| Formula | System | Method | Au-F distance at the transition state (a bond that the reaction forms) [Å] | Au-F distance at the transition state (a bond that the reaction breaks, shorter of two) [Å] | Au-F distance at the transition state (a bond that the reaction breaks, longer of two) [Å] | Lower bound on the transition state's imaginary frequency [cm-1] |
|---|---|---|---|---|---|---|
| Au(111) with 0.9×10¹⁴ cm⁻² F adsorbed on the terrace | etch step *AuF + *F → AuF2(g) (the Au is an adatom, and takes F from the terrace), 1.16 nm² supercell | r2SCAN+rVV10 | 2.41 | 2.19 | 3.31 | 76 |